KAgSe (space group P4/nmm) | DFT-r2SCAN | lattice constant a: 4.508 Å | lattice constant c: 7.692 Å; vs lab value: a = 4.52, c = 7.59 Å (PbFCl type, X-ray diffraction)
ordered In₀.₃₇₅Ga₀.₆₂₅P (space group No. 42) | DFT-r2SCAN | lattice constant a: 7.934 Å | lattice constant b: 7.937 Å | lattice constant c: 22.52 Å
ordered HfS₀.₂₅Se₁.₇₅ (space group No. 6), Ta_Hf center (site 3 of 4), 1 in every 8 substituted | r2SCAN+D3(BJ) | lattice constant a: 6.422 Å | lattice constant b: 3.709 Å | lattice constant c: 12.35 Å | mean distance from the doped site to its 6 nearest neighbours: 2.579 Å | change in volume per atom: -1.735 %
Sr₂HfPt₄Ge₃ (space group No. 21), Co_Pt center (site 1 of 3), 1 in every 12 substituted | DFT-r2SCAN | lattice constant a: 6.066 Å | lattice constant b: 6.007 Å | lattice constant c: 10.99 Å | mean distance from the doped site to its 4 nearest neighbours: 2.418 Å | change in volume per atom: -1.305 %
ordered Ge₁.₅SnSi₀.₅N₄ (space group No. 6), Bi_Sn center (site 1 of 2), 1 in every 4 substituted | DFT-r2SCAN | lattice constant a: 8.225 Å | lattice constant b: 3.171 Å | lattice constant c: 8.227 Å | mean distance from the doped site to its 4 nearest neighbours: 2.148 Å | change in volume per atom: 1.658 %
CsInF3 (space group R-3) | DFT-PBEsol | lattice constant a: 6.645 Å | lattice constant c: 16.00 Å
Co2NiAg (space group P4/mmm) | DFT-r2SCAN | lattice constant a: 3.605 Å | lattice constant c: 3.850 Å
wurtzite-kesterite Cu₂ZnSiS₄, Ga_Si center, 1 in every 4 substituted | DFT-r2SCAN | lattice constant a: 6.136 Å | lattice constant b: 6.388 Å | lattice constant c: 9.610 Å | mean distance from the doped site to its 4 nearest neighbours: 2.271 Å | change in volume per atom: 0.992 %
Cs2NaTbCl6 (space group Fm-3m), Br substituting for Cl, 1 in 18 | DFT-PBEsol | lattice constant a: 10.71 Å | mean distance from the doped site to its 2 nearest neighbours: 2.775 Å | change in volume per atom: 0.959 %
Zr4SnC2Sb (space group P-6m2) | DFT-r2SCAN | lattice constant a: 3.418 Å | lattice constant c: 14.28 Å
BaPt₄Si₄ (space group No. 87), Cs_Ba center, 1 in every 4 substituted | DFT-r2SCAN | lattice constant a: 8.539 Å | lattice constant c: 4.591 Å | mean distance from the doped site to its 24 nearest neighbours: 3.766 Å | change in volume per atom: 0.509 %
Ca₄HfNb₃N₈ (space group No. 166), O_N center (next to 3 Ca and 3 Nb), dopant: O, 12.5% | DFT-r2SCAN | lattice constant a: 6.416 Å | lattice constant c: 16.60 Å | mean distance from the doped site to its 6 nearest neighbours: 2.360 Å | change in volume per atom: 0.236 %